Calculated properties

DFT (PBEsol) predicts that the band of the Si-O stretch of OH bonded to Si (mixed with the motion of the slab's own bonds; bend of OH bonded to Si; the higher in wavenumber of 2 such; 6 modes per cell) at the reacting site after the step O-H* + MoOCl4 → O-MoOCl3* + HCl on hydroxylated α-cristobalite SiO2(101) (single silanols, 4.9 OH/nm²) (1.6 nm² cell) (remark: not checked against measurements; the product may have lower forms) has an infrared intensity (per cell, field normal to the surface) of 570 km/mol.